Calculated properties

Ba3VBS7 (Pnma) by r²SCAN+rVV10 -> effective mass of electrons 3.40 m0
ScGaAl2S6 (C2/c) by r2SCAN -> effective mass of electrons 0.81 m0
BaMg5Bi4 (P-3m1) by r²SCAN+rVV10 -> effective mass of electrons 0.31 m0
Ba8P5I (I-4) by r²SCAN+rVV10 -> effective mass of electrons 0.61 m0
MnP4O12 (P21) by r²SCAN+U -> effective mass of electrons 9.40 m0
VF5 (Pnma) by r²SCAN+rVV10 -> effective mass of electrons 5.40 m0
Li8Mn2Pa2O11 (P1) by r²SCAN+U -> effective mass of electrons 4.50 m0
C18H26CuN4O4 (P-1) by r²SCAN+rVV10 -> effective mass of electrons 47.00 m0